Calculated properties

Crystal	Space group	Case	Functional	Force from third-order IFCs as % of that from second-order IFCs at classical thermal displacements	Γ_4ph as a percentage of Γ_total for heat-carrying phonons	Percentage of lattice thermal conductivity from wave-like tunnelling
P2Se	P21/m	at 600 K	r²SCAN+rVV10	22	16	3